Simulation summary

r2SCAN predicts that TaLa₃N₄ (Pmn2₁) has a shortest Ta–N bond length of 1.93 Å and a shortest La–N bond length of 2.40 Å.

r2SCAN predicts that FeNi6Rh (P-6m2) has a mean Fe Bader volume of 10.4 Å3, a mean Ni Bader volume of 10.8 Å3 and a mean Rh Bader volume of 14.2 Å3.

r2SCAN predicts that Al₃Nd₂Ge₄ (Cmce) has a reflectance (λ = 450 nm) of 61 %, a reflectance (λ = 550 nm) of 62 %, a reflectance (λ = 633 nm) of 62 % and a reflectance (λ = 650 nm) of 62 %.

r²SCAN+rVV10 gives SnGe₂Se₃ (P2₁/m) a ⟨q_Bader⟩(Sn) of 0.90 e, a ⟨q_Bader⟩(Ge) of 0.68 e and a ⟨q_Bader⟩(Se) of -0.76 e.

r2SCAN gives Rb3VO(CO3)(O2)2 (Cm) a distance to the convex hull of 51 meV atom⁻¹, a cohesive energy of the solid of 4.67 eV per atom and a crystallographic density Dx of 3.45 g/cm3.

r²SCAN+rVV10 gives SrHgRe2O8 (C2/m) an electron effective mass for density of states calculations of 2.8 m₀, a Nc at 300 K of 1.2e+20 cm^-3, an energy separation between the two lowest conduction bands of 0.00 eV, a hole effective mass mp* of 7.5 m₀, a density of states effective mass of holes of 5.1 m₀ and an effective density of states in the valence band at 300 K of 2.9e+20 cm^-3.

r²SCAN+rVV10 shifted to the HSE06 gap gives C₂₁H₁₄BrClN₂ (P1̄) a zero-frequency electronic refractive index of 1.88, an electronic part of the relative permittivity (εel) of 3.52, a refractive index at 589 nm of 1.95, a long-wavelength birefringence of 0.416, a birefringence (λ = 589 nm) of 0.490 and an Abbe no. of 17.

r2SCAN predicts that Nb2Co2InSb (I-42d) has a B0 of 167 GPa.

r2SCAN predicts that RhMg₂Ge₂ (C2/m) has an interband ε2 at 0.5 eV of 58, an interband ε2 at 0.75 eV of 34, an interband ε2 at 1 eV of 26, an interband ε2 at 1.25 eV of 21, an interband ε2 at 1.5 eV of 17 and an interband ε2 at 2 eV of 14.

r2SCAN gives InAu₁₄Ge (Amm2) a formation enthalpy of 0.01 eV per atom.

r2SCAN predicts that RhLaSi₃ (I4mm) has an ε1 at 633 nm of -0.22 and an absorptive part ε2 of the complex permittivity for 633 nm light of 19.

r2SCAN predicts that Ni5Al3 (Cmmm) has an interband ε2 at 0.5 eV of 46, an interband ε2 at 0.75 eV of 59, an interband ε2 at 1 eV of 37, an interband ε2 at 1.25 eV of 37, an interband ε2 at 1.5 eV of 32 and an interband ε2 at 2 eV of 18.